Compound, Space group, System, Functional, Remark, Result
reaction Mo((CH3)3CN)2(N(CH3)2)2(g) + 8 SiHCl3(g) → MoSi2(s) + 6 SiCl4(g) + 2 CH3C(CH2)CH3(g) + 2 CH3NCH2(g) + 6 H2(g) + N2(g), -, -, rev-vdW-DF2, "this method missed its lab check, putting depositions too far uphill", electronic reaction energy 2.57 eV; reaction free energy with each gas at 1 bar (200 °C) -2.95 eV; reaction free energy with each gas at 1 bar (300 °C) -3.91 eV; reaction free energy with each gas at 1 bar (400 °C) -4.88 eV
reaction Al(CH3CH(CH2)CH3)3Cl* + Cu* → Al(CH3CH(CH2)CH3)2Cl* + Cu(CH3CH(CH2)CH3)* on Al-terminated θ-CuAl2(001), -, -, harmonic transition-state theory on optB88-vdW//rev-vdW-DF2, "the same calculation in rev-vdW-DF2 missed its lab check on barriers; the saddle is only one stage's, and another may be higher; DFT didn't follow the whole path; the saddle is mainly another motion than the bond's breaking", "log10 of the backward rate constant in s⁻¹ (300 °C, per site at unit coverages) 5.6"
amorphous In-Ga oxide (In:Ga = 3:1), -, "In atom (bonded to 5 O; 2.98 Å from the defect) at an O vacancy holding one H (charge -1; as H on metal; the missing O was bonded to 3 In and 1 Ga; nearest metals Ga at 1.3 Å, In at 1.7 Å, In at 2.6 Å, In at 2.6 Å and In at 3.7 Å)", r2SCAN meta-GGA, "such values missed their lab check, which had only other elements; a learned potential made the glass; metals trap two of the electrons, and in HSE06 such forms are almost never as stable as charge +1", quadrupole coupling C_Q of ¹¹⁵In 373 MHz; field-gradient asymmetry η 0.41
4H-SiC(0001̄) covered by adsorbed hydrogen, -, "neutral As atom on Si's site, 0.98 nm² cell", HSE06-D3(BJ)//r2SCAN+rVV10, "a state is metallic, and so sensitive to the k-mesh; a structure isn't fully relaxed; its electronic state is in doubt; its k-points omit Γ, so the gap may be too wide", computed gap of the thin slab with its surface states (with As in the second atomic layer) 0.00 eV
wurtzite-type AlN with indium substituted on 25% of the cation sites, -, "stress-free, one quasi-random Al36In12N48 cell, uniform polarization reversal through the layered hexagonal structure", r2SCAN+rVV10, this method missed its lab check; real films switch at far lower fields, intrinsic coercive field from the path's steepest slope (forward) 36.7 MV/cm; intrinsic coercive field from the path's steepest slope (backward) 36.3 MV/cm
InSb, -, Alᵢ, r2SCAN+rVV10 with HSE06 band edges + a hydrogenic model with r2SCAN's band mass, "an unsure finite-size correction; a lower state may be missing; spin-orbit coupling matters here, and is left out; this method missed its lab check", transition level above valence band (+1/0) 0.36 eV; transition level below conduction band (+1/0) 0.00 eV
α-quartz SiO2, P3221, "interstitial Cu, charge 0, spin 1/2, about C2 symmetry", HSE06 hybrid DFT, this charge is never the stable one, net spin on all the Cu atoms 0.35 electrons; net spin on all the O atoms 0.45 electrons; net spin on all the Si atoms 0.20 electrons
"aqueous conversion of [MoO2(O2)(H2O)2] (roughly trigonal prismatic, singlet, ligand bound by 2 O) to [MoO(O2)(OH)2(H2O)] (octahedral, singlet, ligand bound by 2 O)", -, "balanced by liquid water; ligand, in any protonation state: peroxide", r2SCAN-D4/SMD//B3LYP-D4 with no outer waters, not checked against measurements, standard Gibbs energy change at 25 °C 0.0 kJ/mol
AlN(101̄0) surface with each top-layer Al capped by one NH₂ and each top-layer N by one H, -, "band of the antisymmetric Al-N stretch of NH bonded to three Al (mixed with the skeletal bend at NH bonded to three Al; one mode per cell) at the reacting site after the step N-H* + HfCl4 → N-HfCl3* + HCl, 0.9 nm² cell", r2SCAN+rVV10, "not checked against measurements; noisy force constants; the product may have lower forms; less sure, as it couples to atoms that were held", "infrared intensity (per cell, field normal to the surface) 0.1 km/mol"
CaF2, Fm-3m, "fluorite-type structure, in shear on (001) along [110], other stresses relaxed", r2SCAN meta-GGA, -, "lowest phonon frequency (over a small supercell's wavevectors without the translations, negative if imaginary, at 14% shear strain) 2.28 THz; lowest phonon frequency (over a small supercell's wavevectors without the translations, negative if imaginary, at 17.5% shear strain) 0.43 THz"
wurtzite BeO, -, "P(O), charge -1, no free-carrier scattering, 1e20 defects/cm³", HSE06 (partly with r2SCAN force constants) + T-matrix and Boltzmann transport, the same calculation in r2SCAN missed its lab check on dopants that give free carriers; the defect's scattering is probably a little low; the change in the bonds probably reaches beyond the atoms calculated, mean phonon-defect scattering rate (3 THz) 0.95 ns⁻¹; mean phonon-defect scattering rate (4 THz) 3.9 ns⁻¹; mean phonon-defect scattering rate (6 THz) 45 ns⁻¹; mean phonon-defect scattering rate (8 THz) 210 ns⁻¹; mean phonon-defect scattering rate (12 THz) 130 ns⁻¹; mean phonon-defect scattering rate (16 THz) 120 ns⁻¹
reaction Ir(Me-amd)(CO)2* → Ir(CH3NC(CH2)NCH3)(CO)2* + H* on Si-terminated IrSi(011) (axes b < a < c), -, "Me-amd: N,N'-dimethylacetamidinate", r2SCAN+rVV10//rev-vdW-DF2, the same calculation in rev-vdW-DF2 missed its lab check, activation barrier from the adsorbed reactant 1.14 eV; energy of the transition state relative to the gas-phase reactant -3.01 eV
HfO2 on In-terminated InAs(001), -, Hf atom (bonded to 7 O at 2.07 to 2.23 Å; 3.7 Å into the amorphous HfO2 from the interface) in a stack, PBEsol ΔSCF on HSE06 geometries, atoms' shifts narrowly missed their lab check; one small model of the interface; the frozen core made Hf's shifts 21% too large in test molecules, core-level Hf 4f binding-energy shift (relative to the mean line inside the amorphous HfO2) 0.38 eV; initial-state part of the Hf 4f shift (relative to the mean line inside the amorphous HfO2) 0.48 eV; final-state (screening) part of the Hf 4f shift (relative to the mean line inside the amorphous HfO2) -0.10 eV
aqueous oxidation of the Si-H bond of Si(SiH3)3-H (a cluster model of silicon) by peracetic acid with HF, -, "3 further explicit waters, etchant at 1 mol/L, its parts already together, one-step oxidation", PBE0-D3(BJ)/SMD//B3LYP-D4, this method missed its lab check, "Gibbs energy of the reactant complex relative to the separated reactants (25 °C) 20.5 kJ/mol; Gibbs energy of the transition state relative to the separated reactants (Si-O forms, H-O forms, Si-H breaks, O-O breaks and 4 H transfers, 25 °C) 107.1 kJ/mol; Gibbs energy of the product complex relative to the separated reactants (25 °C) -376.7 kJ/mol"
"fcc rhodium grain boundary (Σ5, symmetric tilt, (210) plane, [001] axis)", -, -, LAK + Landauer transport, the same calculation in r2SCAN missed its lab check, specific resistance 0.302 fΩ m²; mean electron reflection probability 41.8 %; Landauer conductance per area 1.383 ×10¹⁵ S/m²
two-atom system of uncharged Cu and Xe in free space, -, "lowest electronic state found, spin-unrestricted", scalar-relativistic r2SCAN, -, expectation value of S² (0.3 Å apart) 0.76; expectation value of S² (0.35 Å apart) 0.75; expectation value of S² (0.4 Å apart) 0.75; expectation value of S² (0.45 Å apart) 3.76; expectation value of S² (0.5 Å apart) 3.75; expectation value of S² (0.6 Å apart) 0.75
"polar orthorhombic (Pca21) HfO2 with Al on 3.12% of the cation sites, Gd on 3.12% of the cation sites and compensating vacancies on 1.56% of the O sites", -, "stress-free, one quasi-random Hf30AlGdO63 cell", r2SCAN meta-GGA, not checked against measurements, lattice constant a 5.259 Å; lattice constant b 5.041 Å; lattice constant c 5.079 Å
Os, "P6₃/mmc, no. 194", "freestanding [101̄0]-oriented nanowire, 1.16 nm in diameter,, 36 atoms per repeat, 300 K, current along the wire", RPBE on rescaled r2SCAN geometries, not checked against measurements; functionals differ widely on its moments, ballistic conductance (Fermi level shifted by -0.2 eV) 7.30 G₀; ballistic conductance (Fermi level shifted by -0.1 eV) 7.98 G₀; ballistic conductance (Fermi level shifted by +0.1 eV) 8.95 G₀; ballistic conductance (Fermi level shifted by +0.2 eV) 9.12 G₀
RuAl(110) surface carrying 4.0 Br atoms per nm² on its terrace, -, "etch step *AlBr2 + *Br → AlBr3(g) (the Al is an adatom, and takes Br from the terrace), 1.00 nm² cell", RPBE//r2SCAN+rVV10, not checked against measurements; its electronic state is in doubt; r2SCAN+rVV10's magnetism here may be an artefact, "reaction energy (to the separated products) 1.04 eV; reaction energy (to the adsorbed products, before desorption) 0.23 eV; desorption energy of the gaseous product 0.80 eV; reaction energy (to the adsorbed product in its lowest form found) -0.04 eV; desorption energy of the gaseous product (from its lowest adsorbed form found) 1.08 eV"
two-atom system of uncharged Mg and Kr in free space, -, "lowest electronic state found, positive if the Kr end is positive", scalar-relativistic r2SCAN, -, dipole moment (0.2 Å apart) -0.22 D; dipole moment (0.25 Å apart) 0.15 D; dipole moment (0.3 Å apart) 2.28 D; dipole moment (0.35 Å apart) 2.63 D; dipole moment (0.4 Å apart) 3.02 D; dipole moment (0.45 Å apart) 3.22 D
gas-phase dissociation GaMe(OMe) → GaMe + OCH3, -, -, PBE0-D3(BJ)//ωB97X-D3(BJ), not checked against measurements, bond dissociation energy at 0 K 2.23 eV
"Ge(100)-(2×1), with one H on each dimer atom", -, "etch step (*Ge)2(*GeH)GeH + H2O(g) + NH3(g) → (*Ge)2(*GeH)Ge(OH) + H2(g) + NH3(g) (H2O replacing H, with NH3 as the proton's relay), 1.28 nm² cell", transition-state theory on r2SCAN+rVV10, this method missed its lab check on barriers, "log10 of the rate constant of crossing the barrier in s⁻¹ (from the adsorbed state, 25 °C) -11.4; log10 of the rate constant of crossing the barrier in s⁻¹ (from the adsorbed state, 250 °C) -2.1; log10 of the rate constant of crossing the barrier in s⁻¹ (from the adsorbed state, 600 °C) 2.8"
amorphous Ru50Ta50, -, -, r2SCAN meta-GGA, not checked against measurements; a learned potential made the glass, density 14.50 g/cm³; rough bulk modulus 250 GPa
dissociation of Al(N(CH₃)₂)2F* into Al(N(CH₃)₂)2* and F* on Al/Rh-terminated RhAl(110), -, -, harmonic transition-state theory on r2SCAN+rVV10//rev-vdW-DF2, the same calculation in rev-vdW-DF2 missed its lab check on barriers, "log10 of the forward rate constant in s⁻¹ (200 °C) 3.8; log10 of the forward rate constant in s⁻¹ (300 °C) 5.6; log10 of the forward rate constant in s⁻¹ (400 °C) 6.8; log10 of the backward rate constant in s⁻¹ (300 °C, per site at unit coverages) 11.9; log10 of the reaction probability per collision from the gas (300 °C) 0.0"
amorphous Ga-Zn oxide (Ga:Zn = 1:1), -, "Zn atom (bonded to 4 O; 2.49 Å from the defect) at an O vacancy holding one H (charge +1; as H on metal; the missing O was bonded to 2 Ga and 1 Zn; nearest metals Zn at 1.9 Å, Ga at 2.1 Å, Ga at 2.2 Å, Ga at 3.2 Å and Zn at 3.2 Å)", LAK on r2SCAN geometries, such values missed their lab check; a learned potential made the glass, quadrupole coupling C_Q of ⁶⁷Zn 22.6 MHz
gas-phase dissociative ionization e⁻ + Rh(iPr-amd)(CO)2 → Rh(CO)2⁺ + iPr-amd + 2 e⁻, -, "iPr-amd: N,N'-diisopropylacetamidinato", PBE0-D3(BJ)//ωB97X-D3(BJ), not checked against measurements; a ground state's spin is unsure, thermochemical threshold energy at 0 K 11.75 eV
4H-SiC, -, "Tiᵢ, 4H polytype, charge +3, spin 1/2, about Cs symmetry, nucleus: C with 4 Si at 1.90 to 2.04 Å and 1 Ti at 2.06 Å, 2.06 Å from the atom with the most spin, mean of 2 alike", r2SCAN on HSE06 geometries, a mean over unlike nuclei or directions; in a test radical the isotropic part was over 25% off the all-electron value, isotropic ¹³C hyperfine coupling a 1.65 MHz; axial ¹³C hyperfine coupling b (A∥ = a + 2b) 5.48 MHz
gaseous HfCl2(NH3), -, name: amminedichlorohafnium, ωB97M-V without VV10//ωB97X-D3(BJ), not checked against measurements; spin-contaminated, mean static electronic polarizability 16.1 Å³
bare W(110) surface, -, "bis(tert-butylimido)bis(dimethylamido)molybdenum adsorbed on a full inhibitor layer of trimethoxy(propyl)silane (bound by Si(nPr)(OMe)3 → SiC5H13O2* + CH2O* + ½ H2; 2.0 per nm²), less one molecule per cell,, 1.48 nm² cell, gas at 10 Pa", transition-state theory on rev-vdW-DF2//r2SCAN+rVV10, not checked against measurements; the reference layer relaxed to a lower form; with estimated vibrations, "log10 of the equilibrium fractional coverage by the intact molecule, ignoring reactions (250 °C) -5.6"
wurtzite-type AlN with yttrium substituted on 33.3% of the cation sites, -, "(0001) film at +2% biaxial strain, one quasi-random Al32Y16N48 cell", r2SCAN meta-GGA, not checked against measurements, longitudinal sound speed along c at open circuit 7.90 km/s
bare C54-TiSi₂(001) slab, -, "reaction RuCpEt(CO)2 → Ru(C5H5)Et(CO)* + CO* (RuCpEt(CO)2 = dicarbonyl(cyclopentadienyl)(ethyl)ruthenium), 1.57 nm² cell", optB88-vdW//r2SCAN+rVV10, r2SCAN+rVV10 missed its lab check on barriers; a higher saddle may lie on the way; includes a rearrangement of the surface; other bonds change too; the adsorbed molecule has a nearly broken bond; the slab has a lower form, activation barrier (from the adsorbed state) 0.12 eV
the product complex of the gas-phase ligand exchange Zn(C2H5)2 + AlH3 → ZnH(C2H5) + AlH2(C2H5), -, singlet, ωB97X-D3(BJ), -, Zn-C distance (bond that the reaction breaks) 3.54 Å; Zn-C Mayer bond order (bond that the reaction breaks) 0.00; Al-H distance (bond that the reaction breaks) 1.74 Å; Al-H Mayer bond order (bond that the reaction breaks) 0.47; Zn-H distance (bond that the reaction forms) 1.75 Å; Zn-H Mayer bond order (bond that the reaction forms) 0.48